First-principles data

Formula & Space group & System & Theory & Remark & Result \\
\hline
amorphous In-Ga-Zn oxide (In:Ga:Zn = 5:1:3) & - & O atom (of a hydroxyl; neighbours Zn at 2.05 Å (which has 5 O), In at 2.15 Å (5 O), In at 2.21 Å (5 O); H at 0.995 Å; 0.99 Å from the defect) at interstitial H (charge -1; as a hydroxyl; nearest metals In at 2.5 Å, In at 2.5 Å, Zn at 2.5 Å, In at 2.6 Å and In at 2.7 Å) & DFT (r2SCAN) & such values missed their lab check; a learned potential made the glass; it may ionize in a larger cell; metals trap two of the electrons, and in HSE06 such forms are almost never as stable as charge +1; includes a lasting rearrangement of the glass & ¹⁷O C_Q -5.06 MHz; ηQ 0.45 \\
Hf(CH3)Cp2 adsorbed on Hf/N-terminated HfN(100) & - & - & RPBE//rev-vdW-DF2 & the same calculation in rev-vdW-DF2 missed its lab check & formation energy, ΔE_form, using solid Hf, CH4 gas and H2 gas as references 12.77 eV \\
pristine β-Ga2O3(010) & - & surface Ga atom (bonded to 3 O, and to O of the adsorbate; 0.1 Å below the adsorbate-free surface's top heavy atom) beside intact adsorbed acetylacetone (enol), adsorbed at a surface density of 0.73 × 10¹⁴ per cm² & r²SCAN ΔSCF on r²SCAN+rVV10 geometries & its lab check passed, but had no case like this; the surface is metastable, as it has a lower form; its calibration, in a metal, may not carry over; at best metastable, as a reacted form is lower; a bond of the surface opens & Ga 2p3/2 BE (vs. E_vac of the adsorbate-free surface, one-point calibration to experiment) 1122.86 eV \\
ordered Hf0.5Zr0.5O2 & Pc & tantalum–nitrogen defect pair (Ta_Hf–N_O), chemically ordered alloy, most stable configuration at every charge state & hybrid DFT (HSE06) & not checked against measurements & formation energy relative to the unstrained crystal at -1.5% hydrostatic volume strain, defect charge 0 -37 meV; formation energy relative to the unstrained crystal at +1.5% hydrostatic volume strain, defect charge 0 34 meV; change in defect formation energy at -2% biaxial strain in the (001) plane for charge state 0 -87 meV; change in defect formation energy at +2% biaxial strain in the (001) plane for charge state 0 62 meV; change in defect formation energy at -1% strain under uniaxial stress along [100], charge state 0 -10 meV; change in defect formation energy at +1% strain under uniaxial stress along [100], charge state 0 8 meV \\
an O vacancy with 2 Al in place of 2 Hf beside it near the interface of amorphous HfO2 on amorphous InGaZnO4 & - & 5.7 Å into the amorphous HfO2 from interface 1 & hybrid DFT (HSE06) & one site in one model; the defect moves or rebonds away from this site & net spin magnetic moment in charge state 0 0.00 μ_B \\
H/Si(100)-(2×1) with H-Si-Si-H dimers & - & etch step (*Si)SiI3 → *SiI + SiI2(g) (SiI2 leaving; once the site has reacted with 2 HI), cell area 1.18 nm² & r²SCAN+rVV10 & this method missed its lab check on desorption; may include the relief of strain in an etched pit & reaction energy for infinitely separated products 1.52 eV; E_des of the gaseous product 0.65 eV \\
a-InGaO (In:Ga = 3:1) & - & In atom (bonded to 5 O and 1 H; to 6 O without the defect; 2.32 Å from the defect) at an O vacancy holding one H (charge +1; as H on metal; the missing O was bonded to 3 In and 1 Ga; nearest metals Ga at 1.8 Å, In at 2.2 Å, In at 2.3 Å, In at 2.8 Å and Ga at 3.4 Å) & HSE06 on r²SCAN geometries & such values missed their lab check, which had only other elements; a learned potential made the glass & quadrupole coupling constant C_Q of ¹¹⁵In 193 MHz \\
HfO2 & Pca21 & tantalum–nitrogen defect pair (Ta_Hf–N_O), charge +2, at a 3-fold site of O, C1 symmetry, local vibrational mode: the only one & DFT (r2SCAN) & its lab check passed, but had no case like this; may lie within the host's longitudinal optical band & isotopic shift in harmonic frequency on replacing the defect's ¹⁴N with ¹⁵N -10.5 1/cm; ¹⁶O → ¹⁸O isotope shift of the harmonic frequency for an O atom 1.55 Å from the defect N atom -14.0 1/cm \\
amorphous In-Ga oxide (In:Ga = 2:1) & - & In atom (bonded to 5 O; 3.90 Å from the defect) at an O vacancy holding two H (charge 0; as two H on metals; the missing O was bonded to 1 In and 2 Ga; nearest metals Ga at 2.0 Å, Ga at 2.1 Å, In at 2.4 Å, In at 2.9 Å and Ga at 3.6 Å) & DFT (r2SCAN) & such values missed their lab check, which had only other elements; a learned potential made the glass & quadrupole coupling constant C_Q of ¹¹⁵In 165 MHz; ηQ 0.77 \\
amorphous In-Ga-Zn oxide (In:Ga:Zn = 3:1:1) & - & O atom (bonded to 3 In and 1 Zn; 3.40 Å from the defect) at an O vacancy with one H 4.0 Å away (charge -1; as H on metal; the missing O was bonded to 2 In and 2 Zn; the metals nearest to the vacant site are Ga at 1.6 Å, In at 1.6 Å, Zn at 2.1 Å, Ga at 3.2 Å and Zn at 3.4 Å) & LAK on r²SCAN geometries & such values missed their lab check; a learned potential made the glass; it may ionize in a larger cell; metals trap two of the electrons, and in HSE06 such forms are almost never as stable as charge +1 & ¹⁷O C_Q -1.67 MHz \\
θ-Al2O3 & C2/m & Ga on Al's site next to Mg on Al's site, charge 0, spin 1/2, on the Al site with 4 O at a mean 1.77 Å and the Al site with 6 O at a mean 1.93 Å, about C1 symmetry, nucleus: O with 2 Al at 1.82 to 1.97 Å and 1 Mg at 2.13 Å, with the most spin & r²SCAN on HSE06 geometries & HSE06, which gave the structure, may spread the hole too far; in a test radical the isotropic part was over 25% off the all-electron value & isotropic ¹⁷O hyperfine constant A_iso -70.9 MHz; electron–nuclear dipolar coupling constant T for ¹⁷O (A∥ = A_iso + 2T) -89.0 MHz \\
SiO2 on the polar faces of GaN & - & Ga atom (bonded to 2 N at 1.86 to 1.88 Å and 1 O at 1.91 Å; 1.8 Å from the defect's centre; 1.0 Å into the GaN from the interface at the Ga face (0001) of GaN) at an N vacancy (charge +3; 1.3 Å into the GaN from the interface at the Ga face (0001) of GaN) in a stack & PBEsol ΔSCF on HSE06 geometries & atoms' shifts narrowly missed their lab check; one small model of the interface; includes a wider rearrangement of the stack; atoms move off their sites; a final state kept from drawing electrons into an empty level & final-state contribution to the Ga 2p core-level shift relative to the same atom without the defect -0.12 eV \\
dissociation of adsorbed CHCN into adsorbed CH and CN on Ni/Si-terminated NiSi(010) (lattice parameters b < a < c) & - & - & rev-vdW-DF2 & not checked against measurements & ΔrE for separately adsorbed species -0.18 eV \\
the reaction Co(Me-amd)2* → Co(Me-amd)* + Me-amd* on Si-terminated CoSi2(111) precovered with 8.1 H per nm² & - & 1.49 nm² cell, Me-amd: N,N'-dimethylacetamidinate & harmonic transition-state theory on RPBE//rev-vdW-DF2 & the layer has a lower arrangement that the search missed; the saddle has no imaginary mode on a rigid slab; may be too fast, as any rise to the separated fragments isn't counted & log10(sr) at 300 °C, with sr the reactive sticking coefficient without blocking by the layer -1.5 \\
an O vacancy holding one H in amorphous In-Ga-Sn-Zn oxide (In:Ga:Sn:Zn = 2:1:1:2) & - & - & HSE06 (relaxed in HSE06) & a learned potential made the glass; not checked against measurements & site-to-site standard deviation of the H incorporation energy into the vacancy from H2 gas, per H, q = 0 (empty) and q = +1 (filled), EF at the CBM 0.31 eV; site-to-site standard deviation of the H incorporation energy into the vacancy from H2 gas, per H, q = +2 (empty) and q = +1 (filled), EF at the CBM 0.52 eV \\
Si(CH3)3 on the Al/Cu-terminated (101) facet of the θ phase of CuAl2 & - & - & rev-vdW-DF2 & - & net Bader charge of the adsorbate -0.11 e; work function shift on adsorption at 1 adsorbate per 1.41 nm² -0.27 eV; maximum harmonic vibrational wavenumber of the adsorbate 3013 1/cm \\
hexagonal La2O3 & P-3m1 & tin replacing lanthanum (Sn_La), charge 0, spin 1/2, about C3v symmetry, nucleus: La with 7 O at 2.38 to 2.76 Å, 5.33 Å from the atom with the most spin, mean of 3 alike & DD-PBE0 on HSE06 geometries & this charge is never the stable one & integrated spin magnetization in the atom's Voronoi volume 0.000 electrons \\
H-transfer step from adsorbed N2H4 to the Rh(100) surface, N2H4* → NH2NH* + H* & - & - & harmonic transition-state theory on optB88-vdW//rev-vdW-DF2 & the same calculation in rev-vdW-DF2 missed its lab check on barriers & log10 of the forward rate coefficient in s⁻¹ at 200 °C 6.4; log10 of the forward rate coefficient in s⁻¹ at 300 °C 7.5; log10 of the forward rate coefficient in s⁻¹ at 400 °C 8.4; log10 of the reverse reaction rate per site in s⁻¹ at unit coverages and 300 °C 3.3; log10 of the fraction of gas-phase collisions with the surface that lead to reaction at 300 °C 0.0 \\
the reaction cyclo[C(C(CH2)(CH3))CHCHC(CH3)(O)CHCH]* → cyclo[C(C(CH)(CH3))CHCHC(CH3)(O)CHCH]* + H* on Ru(10-11) & - & - & optB88-vdW//rev-vdW-DF2 & not checked against measurements & ΔrE for separately adsorbed species -0.06 eV \\
a-GaZnO (Ga:Zn = 1:5) & - & Zn atom (bonded to 3 O and 1 H; to 4 O without the defect; 1.54 Å from the defect) at an O vacancy holding one H (charge -1; as H on metal; the missing O was bonded to 1 Ga and 2 Zn; nearest metals Ga at 1.5 Å, Zn at 1.5 Å, Zn at 1.9 Å, Zn at 3.1 Å and Zn at 3.2 Å) & DFT (r2SCAN) & such values missed their lab check; a learned potential made the glass; it may ionize in a larger cell; metals trap two of the electrons, and in HSE06 such forms are almost never as stable as charge +1 & nuclear quadrupole coupling constant C_Q of ⁶⁷Zn 17.1 MHz; ηQ 0.52 \\
amorphous Si2N2O with NH2, OH and NH surface densities of 1.7, 3.4 and 3.4 nm⁻², respectively & - & etch step (*O)Si(OH)3 + H2O(g) → *OH + Si(OH)4(g) (H2O breaking the last Si-O back bond; once the site has reacted with 2 H2O), reacting Si initially has O nearest neighbors at 1.62, 1.62, 1.63 and 1.63 Å and loses its bond to the one at 1.62 Å, 1.18 nm² cell & rev-vdW-DF2//r²SCAN+rVV10 & not checked against measurements; its edge-sharing tetrahedra may be unusually reactive; one patch of a glass that a learned potential made; one site of one small amorphous model; the surface is metastable, as it has a lower form & ΣE(isolated products) − ΣE(isolated reactants) 0.84 eV; reaction energy from separated reactants to adsorbed products -0.16 eV; E_des of the gaseous product 1.00 eV \\
monoclinic HfO2(001) between Ti3AlC(001) electrodes & - & Hf atom (bonded to 1 N at 2.06 Å and 5 O at 2.09 to 2.41 Å; bonded to the added N; 2.9 Å into the monoclinic HfO2(001) from the electrode's outer plane) at N on O's site (1.7 Å into the monoclinic HfO2(001) from the electrode's outer plane) in a stack & DFT (r2SCAN) & one small model of the interface; atoms move off their sites; the stack's own moments are left out & Bader partial charge q of hafnium (ground state) 2.39 e; number of electrons gained by the core-ionized atom in bands within ~1 eV of EF 0.58 \\
rutile TiO2 supercell (16 formula units) containing 1 interstitial Li plus 1 La substituting for Ti & - & minimum-energy configuration among those examined, no residual stress, sp. gr. P1, rutile parent-cell axes (a ≤ b) & PBEsol on r²SCAN+rVV10 geometries & this method missed its lab check; the rutile cell is partly reconstructed; the rutile cell can't hold a distortion that may lower it & ε∞ along a 6.58; b-axis optical permittivity 6.62; cc component of the high-frequency dielectric tensor ε∞ 7.88 \\
5-layer WSe2 slab stacked AbA BcB CbC BcB AbA from bottom to top & - & stacking notation starts at the bottom, capitals mark anions & rev-vdW-DF2 & not checked against measurements; sensitive to the choice of valence shells & interlayer binding energy per interface 22.79 meV/Å^2 \\